Simulation summary

Formula, Symmetry, Method, Result
orthorhombic CaLiSb, "Pnma, orthorhombic", r2SCANh, computed band gap 1.42 eV
tetragonal NiGdBC, "P4/nmm, tetragonal", "r2SCAN, under hydrostatic pressure", bulk modulus under hydrostatic pressure 162 GPa
orthorhombic BeTlF₃, "Pnma, orthorhombic", r2SCAN+rVV10, total magnetic moment per atom 0.00 μ_B/atom
Li2Fe3O5, P1, r2SCAN+U, maximum atomic magnetic moment μ_max 3.99 μ_B; ferromagnetic stabilization energy relative to the lowest competing magnetic order -22 meV per magnetic atom
trigonal Mo₂NaCs₃O₈, "P-3m1, trigonal", hybrid DFT (HSE06), computed band gap 6.08 eV
InVO4, I-4, DFT (r2SCAN), computed direct gap E_g^dir 3.74 eV
monoclinic CoRbF₄, "Cm, monoclinic", r2SCAN+U, formation energy -2.46 eV per atom
Tm3Pt4Ge4, Immm, DFT (PBE), formation energy -0.96 eV per atom